{"formula": "cubic Na3PSe4", "xc": "the Bethe-Salpeter equation for an X-ray absorption spectrum (on r2SCAN's bands)", "P K-edge XANES first-peak cross section (BSE) [Mb]": 1.11}
{"formula": "monoclinic AgAlTeS", "sg": "Cc", "xc": "r2SCAN+rVV10", "modulus of elasticity in shear [GPa]": 18, "Young modulus [GPa]": 49}
{"formula": "Gd3Sc2Ga3O12 garnet", "xc": "r2SCAN meta-GGA", "formation enthalpy [eV/atom]": -3.22}
{"formula": "YSc4O", "sg": "Cmcm", "xc": "r2SCAN meta-GGA", "volume per atom [Å³/atom]": 21.0}
{"formula": "tetragonal Zr3SiO8", "sg": "I-42m", "xc": "r2SCAN meta-GGA", "volume per atom [Å³/atom]": 10.7}
{"formula": "tetragonal platinum tin oxide (PtSnO4)", "sg": "I41md", "xc": "r2SCAN meta-GGA", "calculated electronic band gap [eV]": 1.26}
{"formula": "monoclinic Ag2SiSe3 (0 0 1) surface", "sg": "P21/c", "xc": "r2SCAN meta-GGA", "γ_surf [J/m²]": 0.18}
{"formula": "orthorhombic indium gallium nitride (InGa2N3)", "sg": "Cmc21", "xc": "r2SCAN meta-GGA", "κph,a (300 K, r2SCAN BTE) [W/(m K)]": 62.56, "κph(300 K) parallel to b from the Peierls–Boltzmann equation at the r²SCAN level [W/(m K)]": 66.90, "c-axis phonon thermal conductivity κph at T = 300 K (Boltzmann transport equation, r²SCAN meta-GGA) [W/(m K)]": 68.89, "r2SCAN BTE mean free path Λ50 at 50% thermal conductivity accumulation at 300 K [nm]": 435.9, "average lattice thermal conductivity κL at 300 K without isotope scattering (Boltzmann transport equation, r2SCAN) [W/(m K)]": 69.94, "four-phonon contribution to the total scattering rate of heat-carrying phonons at 300 K (BTE, r2SCAN) [%]": 4.0}
{"formula": "Gd4AsSe3", "sg": "R-3m", "case": "temperature: 300", "xc": "Boltzmann equation in r2SCAN", "mean phonon Γ/ω at 300 K (r2SCAN BTE) [%]": 0.83, "off-diagonal share of the lattice thermal conductivity at 300 K from r2SCAN Boltzmann transport [%]": 1.02}
{"formula": "cubic scandium zinc nitride (Sc3Zn3N)", "sg": "Fd-3m", "xc": "r2SCAN meta-GGA", "ρ [g/cm3]": 5.31, "energy above the convex hull of competing phases [meV atom⁻¹]": -3, "crystal binding energy relative to isolated atoms [eV/atom]": 3.96, "density of states at the Fermi energy [per eV per atom]": 0.41}
{"formula": "Sr3Zn3In2", "sg": "Cmcm", "xc": "phonons alone in r2SCAN, at 300 K", "electronic mean free path ℓ at T = 300 K from r²SCAN, with any spin–orbit coupling correction included [nm]": 4.6, "ρph(300 K) [micro-ohm cm]": 59.66}
{"formula": "wolframite InTaO4", "sg": "P2/c", "xc": "r2SCAN with the gap of HSE06, with independent particles", "film extinction coefficient at 532 nm": 0.00, "532 nm refractive index (RI) of the film": 2.11}